Calculated properties

Within r2SCAN ΔSCF on r2SCAN+rVV10 geometries, a Cl atom (in Cl4Ta; bonded to Ta, and to Hf of the surface) of the adsorbed product of the step O-H* + TaCl5 → O-TaCl4* + HCl on OH-terminated amorphous HfO2 (6.7 OH nm⁻²) (coverage 0.84 × 10¹⁴ cm⁻²) (remark: not checked against measurements; one small patch, and a learned potential made the glass; the product may have lower forms) is found to have a core-level Cl 2p3/2 binding-energy shift (relative to Cl bonded to Ta in gaseous TaCl5, a mean over 5 such atoms) of -2.61 eV, an initial-state part of the Cl 2p3/2 shift (relative to Cl bonded to Ta in gaseous TaCl5, a mean over 5 such atoms) of -1.66 eV and a final-state (screening) part of the Cl 2p3/2 shift (relative to Cl bonded to Ta in gaseous TaCl5, a mean over 5 such atoms) of -0.95 eV.